With PBEsol, we obtain for manganese incorporated on the vanadium sublattice in FeV<sub>2</sub>O<sub>4</sub> [#227] (on 1 of 8 sublattice sites) a lattice constant a of 8.302 Å, a mean distance from the doped site to its 6 nearest neighbours of 2.053 Å and a change in volume per atom of 0.424 %.
Calculations on Ru substituting for Co in PuCo2 [Fd-3m] (25% Ru) with PBEsol (remark: doubtful) yield a lattice constant a of 7.049 Å, a mean distance from the doped site to its 6 nearest neighbours of 2.525 Å and a change in volume per atom of 5.576 %.
With PBEsol, we obtain for iron incorporated on the cobalt sublattice (3-fold site) in Co<sub>2</sub>AgAl<sub>4</sub> [#160] (on 1 of 8 sublattice sites) a lattice constant a of 2.781 Å, a lattice constant c of 43.80 Å, a mean distance from the doped site to its 3 nearest neighbours of 2.489 Å and a change in volume per atom of 0.326 %.
Calculations on nitrogen incorporated on the oxygen sublattice (site 1 of 3) in SrRuP<sub>2</sub>O<sub>8</sub> [#12] (12.5% N-doped) with r2SCAN yield a lattice constant a of 7.934 Å, a lattice constant b of 5.230 Å, a lattice constant c of 7.509 Å, a mean distance from the doped site to its nearest neighbour of 1.675 Å and a change in volume per atom of 0.925 %.
With PBEsol, we obtain for MgGa<sub>12</sub> [#204] a lattice constant a of 7.744 Å.
Calculations on selenium incorporated on the oxygen sublattice (2-fold site) in ordered Ba<sub>1.5</sub>Ca<sub>0.5</sub>GeO<sub>4</sub> [#164] (on 1 of 16 sublattice sites) with HSE06 yield a lattice constant a of 5.924 Å, a lattice constant c of 7.848 Å, a mean distance from the doped site to its nearest neighbour of 2.265 Å and a change in volume per atom of 5.583 %.
Calculations on molybdenum incorporated on the vanadium sublattice in L12 VPd<sub>3</sub> (25% Mo-doped) with PBEsol yield a lattice constant a of 3.852 Å, a mean distance from the doped site to its 12 nearest neighbours of 2.722 Å and a change in volume per atom of 1.148 %.
With r2SCAN, we obtain for Ge substituting for In in Au2In [Cmc21] (1 in 12) a lattice constant a of 3.877 Å, a lattice constant b of 9.672 Å, a lattice constant c of 6.365 Å, a mean distance from the doped site to its 8 nearest neighbours of 2.850 Å and a change in volume per atom of 1.360 %.
With r2SCAN, we obtain for TiTaAl<sub>2</sub> [#123] a lattice constant a of 3.976 Å and a lattice constant c of 4.099 Å.
Calculations on Ni<sub>3</sub>Sn [#59] with r2SCAN yield a lattice constant a of 4.229 Å, a lattice constant b of 5.287 Å, a lattice constant c of 4.496 Å, a density of 9.740 g/cm³, a mean distance to the nearest neighbour of 2.532 Å and a shortest distance between two atoms of 2.512 Å.
With PBEsol, we obtain for a (110) film of Zr3Fe2Rh (about 9 Å thick ({110} on the underlying cubic axes)) a lattice constant a of 4.488 Å, a lattice constant b of 9.534 Å, a mean distance to the nearest neighbour of 2.604 Å and a height between the outermost atoms of 6.853 Å.
With r2SCAN+D3(BJ), we obtain for HfSn<sub>3</sub>SSe<sub>7</sub> [#156] a lattice constant a of 3.784 Å and a lattice constant c of 24.75 Å.